{"formula": "m-HfO2", "case": "pair made of a Zr atom occupying a Hf lattice site and a missing O atom (Zr_Hf–v_O), on the O site with 4 Hf neighbours at a mean 2.20 Å, net spin 0 μB at charge 0 and 1 μB at charge -1", "xc": "HSE06 hybrid DFT", "remark": "the host also self-traps holes; such values missed their lab check", "photoluminescence linewidth at 0 K for recombination of a valence-band hole with the defect in charge state -1 [eV]": 0.48}